Simulation summary

Q: What does DFT (PBEsol) give for sulfur on the arsenic site (S$_{\mathrm{As}}$) (next to 3 Ga and 1 In) in InGa$_2$PAs$_2$ (space group Cm, #8) (1/12 substitution) (remark: doubtful)?
A: The substitution energy is 0.18 eV.

Task: estimate the DFT (PBEsol) result for C substituting for N in Zr3AlN2 (space group P63/mmc) (1 in 12).
Answer: substitution energy 1.83 eV

Q: What does PET-OMAD-S (machine-learned potential) give for Zr substituting for Hf in Hf2InN (space group P63/mmc) (1 in 16)?
A: The substitution energy is -0.23 eV.

Task: estimate the DFT-LDA result for silicon on the phosphorus site (Si$_{\mathrm{P}}$) (site 3 of 5) in In$_5$GaP$_5$Sb (space group Pmm2, #25) (1/20 substitution) (remark: doubtful: it includes the strain energy of another functional's geometry).
Answer: substitution energy 1.43 eV